DFT results

According to HSE, BeB2O4 (Pc) has a net magnetic moment of 0.00 μB/atom.
At the r²SCAN level, GeSeS (P4_2/nmc) shows a net magnetic moment of 0.00 μB/atom.
At the r²SCAN level, LaHf2N3 (P-3m1) shows a net magnetic moment of 0.00 μB/atom.
At the vdW-DF-cx level, TiNb2S6 (P-3m1) shows a net magnetic moment of 0.00 μB/atom.
At the r2SCANh level, Cs2Cd2O3 (C2/m) shows a net magnetic moment of 0.00 μB/atom.
At the r²SCAN level, Ca3Cu2Al2O5S2 (I4/mmm) shows a net magnetic moment of 0.00 μB/atom.
According to HSE, CuGaOS (P2_1/c) has a net magnetic moment of 0.00 μB/atom.
At the r2SCAN+rVV10 level, Cs2RbPd3In5 (P-6m2) shows a net magnetic moment of 0.00 μB/atom.
At the r²SCAN level, Mg9PdSi10P20 (P1) shows a net magnetic moment of 0.00 μB/atom.
According to r²SCAN, Ir3Pt2Pb2Sn4 (P-3m1) has a net magnetic moment of 0.00 μB/atom.
According to r²SCAN, Hf2GeAs3 (P-4m2) has a net magnetic moment of 0.00 μB/atom.
According to r²SCAN, RhPO4 (Imma) has a net magnetic moment of 0.00 μB/atom.
According to r²SCAN, V6Rh27Cd17Zn12Ge (Fmm2) has a net magnetic moment of 0.00 μB/atom.
At the r²SCAN level, KZr2O2N (R-3m) shows a net magnetic moment of 0.05 μB/atom.
According to OFR2, VWAs4 (C2/m) has a net magnetic moment of 0.00 μB/atom.
According to r2SCAN+U, KNi2GaO6 (P-31m) has a net magnetic moment of 0.00 μB/atom.